We ran SCAN+rVV10 on Ca substituting for Rb in RbTe [Pbam] (1 in 16) and found that its calculated gap between filled and empty levels is 0.000 eV.
We ran PBEsol on rhombohedral V4W [#166] and found that its volume is 13.5 Å³ per atom.
We ran LDA on D019 MoCo3 [P63/mmc] and found that its density of states within about 0.4 eV of the Fermi level is 1.014 states/eV per atom, its spin polarisation near the Fermi level is -1.67 % and its largest spin moment on one atom is 0.197 μB.
We ran PBEsol on In_Ge in monoclinic La2NiGeO6 [#12] (1 of 4 replaced) (remark: not the ground state) and found that its net spin moment of the cell is 7 μB and its largest spin moment on one atom is 1.484 μB.
We ran r2SCAN+rVV10+SOC on Mo_Ir (q = 0) in hexagonal Mo2Ir3Rh3 [#187] (periodic cell with 24 atoms) and found that its density of states within about 0.4 eV of the Fermi level is 0.659 states/eV per atom.
We ran MS-B86bl on orthorhombic CsKAgSb [#40] (remark: doubtful: it includes the strain energy of another functional's geometry) and found that its energy of formation is -0.37 eV per atom.
We ran PBEsol on a neutral Ca vacancy (site 2 of 2) in Ca4Sn3GeN8 [R-3m] (32-atom cell, from the pure elements) and found that its defect formation energy is 6.08 eV.
We ran r2SCAN on monoclinic MgCd3S2Te2 [#8] and found that its mean electron mass is 0.15 electron masses.